Calculated properties

At the r2SCAN on r2SCAN+rVV10 geometries level, a surface Ti atom (bonded to 5 O, and to N of the adsorbate; 0.6 Å below the adsorbate-free surface's top heavy atom; one of 3 alike) beside the adsorbed product of the step Ta(NMe2)5 → Ta(NMe2)4* + NMe2* on pristine (101) facet of anatase TiO2 (surface coverage 0.86 nm⁻²) (remark: the product may have lower forms) shows an atoms-in-molecules (AIM) charge on Ti in the ground state of 2.28 e.
According to r2SCAN on r2SCAN+rVV10 geometries, a surface Ti atom (bonded to 5 N, and to F of the adsorbate; 0.1 Å above the adsorbate-free surface's top heavy atom) beside reacted CF (split into C (on N and Ti) and F (on Ti)) on TiN(100) (clean surface) (surface coverage 0.86 nm⁻²) (remark: other products may be lower) has an atoms-in-molecules (AIM) charge on Ti in the ground state of 2.04 e and a Bader charge of Ti with the core hole (hole charge included) of 1.68 e.